Calculated properties

When AsS in C2/c is calculated with DFT-LDA (remark: doubtful), the electron effective mass is 0.44 m₀.